First-principles data

Lu3Si4 in Immm, (110) surface
functional: r2SCAN
surface energy: 1.14 J/m²

KNd₂AgS₄ in Cmcm
functional: r2SCAN+rVV10
hole mass in the lightest direction: 0.38 mₑ
hole mass in the heaviest direction: 4.19 mₑ
distance from the holes' edge to the other spin's: 0.00 eV
holes' distance to the next band at their edge: 0.15 eV

RhBiSb in P2₁/c
functional: r2SCAN
formation energy: -0.37 eV per atom

1T-NbTe2 in P-3m1, no spin
functional: r2SCAN+D4
formation energy: -0.52 eV per atom

ordered Hf₀.₂Zr₀.₈C in I4/mmm, Ni interstitial (Niᵢ)
functional: PBEsol
binding energy of one added Ni atom: -4.33 eV
volume that one added Ni atom takes up: 15.0 Å³
change of the cell's net moment with one Ni atom added: 0.00 μB

Sr₂Zr₇O₁₆(112̄3) in R3̄
functional: r2SCAN
ionization potential: 6.53 eV

CuAu2AsO4 in P1
functional: r2SCAN
density: 8.44 g/cm³
energy above competing phases: 230 meV/atom
cohesive energy: 3.64 eV/atom

ZnBeTe2 in P-4m2
functional: DD-r2SCANH with spin-orbit coupling
calculated band gap: 2.51 eV

Ti₆TaRe₂(001) in C2/m
functional: r2SCAN
adsorption energy of H by r2SCAN: -1.33 eV

Sr2GaBr in Cmcm
functional: r2SCAN+rVV10
density: 4.27 g/cm³
energy above competing phases: 76 meV/atom
cohesive energy: 3.20 eV/atom
states at Fermi level: 0.46 per eV per atom

NaInSi₂O₆ pyroxene
functional: HSE06
net magnetic moment: 0.00 μB per atom

Ti₆O in P3̄1m
functional: r2SCAN
formation energy: -0.88 eV per atom